At the r²SCAN+rVV10 level, polar orthorhombic (Pca21) HfO2 with Al on 3.12% of the cation sites and V on 3.12% of the cation sites (unstressed, one Hf30AlVO64 SQS, +P to −P along the lowest unconstrained path located, 32 f.u. switched) (remark: not checked against measurements) shows a polarization reversal barrier of 40.8 meV per formula unit. According to DFT-r2SCAN, lattice diffusion of Cu in fcc Rh (remark: this method missed its lab check) has a relative stability of substitutional Cu (energy above the lowest-energy Cu state there) of 0.00 eV and a ΔE(Cu_Rh–V_Rh) vs. the lowest-energy Cu configuration there of 1.79 eV.